Calculated properties

Crystal	Symmetry	Theory	ρ_calc [g/cc]	E_hull (compound itself excluded from the hull) [meV/atom]
CoICl	P3m1	r2SCAN+U+rVV10	4.71	68